Mn2FeRh3 (P-3m1); r2SCAN; heat of formation -0.4 eV atom⁻¹
KAg23Ni7InF48 (P1); r2SCAN+U; heat of formation -1.6 eV atom⁻¹
CsNdTe2 (R-3m); vdW-DF-cx; heat of formation -1.4 eV atom⁻¹
PtSi15O32 (C2, monoclinic); r2SCAN0; heat of formation -2.7 eV atom⁻¹
K4YSb3Te8 (R-3m, rhombohedral); r2SCAN+rVV10; heat of formation -0.8 eV atom⁻¹
orthorhombic BaCl2 (Pnma); r2SCAN+rVV10; heat of formation -3.0 eV atom⁻¹ [observed: formation enthalpy = -860 kJ/mol (standard enthalpy, from Born-Haber cycle data)]
Al5Rh3O12 (R3, rhombohedral); r2SCAN; heat of formation -2.4 eV atom⁻¹
V7SiO20 (P-1, triclinic); r2SCAN+U; heat of formation -2.3 eV atom⁻¹
Zr5ZnSn3 (P63/mcm); r2SCAN; heat of formation -0.6 eV atom⁻¹
Ce2ZrO6 (C2/c); r2SCAN; heat of formation -3.7 eV atom⁻¹
FeCo4Ga5 (P4/mmm, tetragonal); r2SCAN; heat of formation -0.1 eV atom⁻¹
MnV4O8(AsO4)3 (P-4, tetragonal); r2SCAN+rVV10; heat of formation -1.9 eV atom⁻¹
Pb3Ta2S4 (R-3m, rhombohedral); vdW-DF3-opt2; heat of formation -0.8 eV atom⁻¹
Na2SiH6 (P4_2/mnm, tetragonal); r2SCAN; heat of formation -0.1 eV atom⁻¹
In3TiSe3S2 (Pm, monoclinic); r2SCAN+rVV10; heat of formation -0.8 eV atom⁻¹
SrSc3HfInCON (Cmcm); r2SCAN; heat of formation -1.6 eV atom⁻¹
In2N2HCl (P-3m1); HSE06+D3; heat of formation -0.4 eV atom⁻¹
AuGe16F31 (P1); r2SCAN+D4; heat of formation -2.1 eV atom⁻¹
HfNbSi2SbS (P4/nmm, tetragonal); r2SCAN; heat of formation -0.8 eV atom⁻¹
NaAlO2 (sodium aluminum dioxide) (I-42d, tetragonal); r2SCAN; heat of formation -2.8 eV atom⁻¹ [observed: NaAlO2 (Pna21): formation enthalpy = -1137.3 kJ/mol, or -2.9468 eV/atom (298 K)]
Cd7Zn24AlPTe31 (Cm, monoclinic); HSEsol; heat of formation -0.6 eV atom⁻¹
Ba6Sr21O26 (I4mm, tetragonal); r2SCAN; heat of formation -2.8 eV atom⁻¹
Li3CaMgPN4 (P2_1/m, monoclinic); HSEsol; heat of formation -0.9 eV atom⁻¹
RbMg2BiTe (Pnma, orthorhombic); HSE06+D3; heat of formation -0.8 eV atom⁻¹
CuAl3O6 (C2, monoclinic); r2SCAN+U; heat of formation -2.7 eV atom⁻¹
Mg2Sc3Hf3N8 (C2/m, monoclinic); r2SCAN; heat of formation -1.9 eV atom⁻¹
Sc2TaC2Br (P6_3/mmc, hexagonal); r2SCAN; heat of formation -1.1 eV atom⁻¹
orthorhombic cobalt(II) orthovanadate; r2SCAN+U; heat of formation -1.9 eV atom⁻¹
Na5WSbSe2S6 (P2, monoclinic); r2SCAN; heat of formation -0.9 eV atom⁻¹
Ru5GaAl7 (I4mm, tetragonal); r2SCAN; heat of formation -0.7 eV atom⁻¹
CsSbSe2 (C2/m, monoclinic), no spin; r2SCAN; heat of formation -0.8 eV atom⁻¹
K3SeF (Pnma, orthorhombic); HSE06; heat of formation -1.8 eV atom⁻¹